tetragonal SrTiO3 in I4/mcm, Tc on Ti's site, charge 0, spin 3/2, about C1 symmetry, nucleus: Ti with 6 O at 1.88 to 2.05 Å, 3.9 Å from the atom with the most spin, mean of 3 alike | DD-PBE0 on HSE06 geometries (remark: not checked against measurements; some of the distortion may be the host's own) | ⁴⁷Ti QCC 3.06 MHz
rutile TiO2 in P42/mnm, Ru on Ti's site, charge +3, spin 1/2, about Cs symmetry, nucleus: Ti with 6 O at 1.84 to 2.11 Å, 3.09 Å from the atom with the most spin, mean of 2 alike | DD-PBE0 on HSE06 geometries (remark: not checked against measurements) | ⁴⁷Ti QCC 14.6 MHz
m-hafnium oxide, Mg-for-Hf substitution adjacent to a Ti-for-Hf substitution (Mg_{Hf}–Ti_{Hf}), charge -1, spin 1/2, about C1 symmetry, nucleus: Ti with 7 O at 1.78 to 2.40 Å, part of the defect, 4.2 Å from the atom with the most spin | HSE06 (remark: not checked against measurements; this charge is never the stable one) | ⁴⁷Ti QCC -20.8 MHz | electric field gradient asymmetry parameter 0.84
β-silicon nitride, antisite Si on the N sublattice adjacent to a Ti-for-Si substitution (Si_{N}–Ti_{Si}), charge +3, spin 1, on the N site with 3 Si at a mean 1.74 Å, about Cs symmetry, nucleus: Ti with 6 N at 2.47 to 2.61 Å and 3 Si at 2.71 to 2.80 Å, part of the defect and with the most spin | PBEsol on HSE06 geometries (remark: not checked against measurements) | ⁴⁷Ti QCC 19.1 MHz
monoclinic ZrO2 in P21/c, Ti on Zr's site next to interstitial O, charge +1, spin 1/2, about C1 symmetry, nucleus: Ti with 7 O at 1.87 to 2.35 Å, part of the defect, 2.98 Å from the atom with the most spin | r²SCAN on HSE06 geometries (remark: not checked against measurements) | ⁴⁷Ti QCC 16.5 MHz
zircon-type hafnium silicate, P-for-Si substitution adjacent to a Ti-for-Hf substitution (P_{Si}–Ti_{Hf}), charge -2, spin 1/2, about C1 symmetry, nucleus: Ti with 7 O at 2.05 to 2.55 Å, part of the defect and with the most spin | PBEsol on HSE06 geometries (remark: not checked against measurements) | ⁴⁷Ti QCC -39.7 MHz